Within HSE06, a-InGaZnO (In:Ga:Zn = 3:1:2) with one O atom replaced by F (Fermi level at the conduction band minimum, against ½F2 and ½O2) (remark: a learned potential made the glass; not checked against measurements; some sites trap no further electrons; some of its traps are shallow in r2SCAN, and may ionise in a larger cell) is found to have a site-to-site standard deviation of the formation energy in charge state -1 of 0.64 eV.

Substitutional gallium on the germanium site (Ga_Ge) in rutile germanium dioxide (charge -1, no free-carrier scattering, averaged over directions) was studied in PBEsol (partly with r2SCAN force constants) + T-matrix and Boltzmann transport (remark: the same calculation in r2SCAN missed its lab check on dopants that give free carriers; the defect's scattering is probably a little low), where its lattice contribution to the thermal conductivity at 300 K with 1 × 10¹⁷ defects per cm³ equals 44.9 W/(m·K), its lattice thermal conductivity (LTC) with 1 × 10^18 defects/cm^3 at T = 300 K equals 44.9 W/(m·K), its lattice thermal conductivity (LTC) with 1 × 10^19 defects/cm^3 at T = 300 K equals 44.8 W/(m·K), its κ_latt(300 K) at a defect concentration of 1×10²⁰ cm⁻³ equals 43.3 W/(m·K) and its lattice thermal conductivity κ_L (300 K, 1e21 defects/cm³) equals 34.7 W/(m·K).